## MgPtCuIn (space group F4̄3m)
rSCAN results
mean atomic volume: 16.3 A^3/atom

## ZnSn₂C₃N₆ (space group C2/m), under 16 GPa pressure
DFT (PBEsol) results
mean atomic volume: 11.4 A^3/atom